DFT results

LaFeCoP2(001) surface (I-4m2) was studied in learned potential, on a structure that it relaxed and DFT didn't, where its MLIP adsorption energy of N (MLIP-relaxed structure, no DFT relaxation) equals -0.59 eV.

Within learned potential, on a structure that it relaxed and DFT didn't, SmTcIrP2(001) surface (P4/nmm) is found to have a MLIP adsorption energy of N (MLIP-relaxed structure, no DFT relaxation) of 0.56 eV, a MLIP adsorption energy of O (MLIP-relaxed structure, no DFT relaxation) of -0.79 eV and a ΔΔE_ads(N − O) with both relaxation and energies from a machine-learning interatomic potential and no DFT relaxation of 1.35 eV.